Computed values

Compound & Functional & Work of separation (WoS) [J/m2] & Shortest interatomic distance across the interface [Å] & Work function difference (FePt minus YIr2) [eV] \\
\hline
tetragonal FePt (101)/cubic YIr2 (111) interface & r²SCAN+rVV10 & 3.80 & 2.54 & 1.40 \\